Crystal & Symmetry & Theory & Result & observed \\
\hline
NbBa₂RbO₅ & I4/mcm, no. 140 & r2SCAN & ρ_calc 5.16 g/cm^3; cohesive energy Ec 5.61 eV per atom & - \\
ThSi2PoO8 & I-4m2 & r2SCAN & formation energy from the elements -2.81 eV per atom & - \\
InAuCl₆ & C2, no. 5 & HSE06 & calculated Eg 2.39 eV & - \\
In₂YNaBr₆ & P2₁/c, no. 14 & HSE06 & calculated Eg 3.90 eV & - \\
Sn₂GaNb₅ & I4/mcm, no. 140 & r2SCAN & formation energy from the elements -0.31 eV per atom & - \\
CaCu5-type SrCu5 & P6/mmm & r2SCAN & ρ_calc 7.17 g/cm^3; formation energy with respect to competing phases 0 meV atom⁻¹; cohesive energy Ec 3.59 eV per atom; DOS at the Fermi level 0.48 per eV per atom & - \\
RuLaSi(001) surface & P4/nmm, no. 129 & RPBE & RPBE energy barrier for dissociative chemisorption of N₂(g) 0.71 eV; RPBE transition-state energy for N₂ dissociation 0.71 eV; ΔE_ads of undissociated N₂ at the RPBE level -0.39 eV & - \\
BiTeI & P3m1, no. 156 & HSE06 & calculated Eg 1.72 eV & optical gap 0.45 eV (295 K, indirect edge, includes participating phonon energy, absorption edge) \\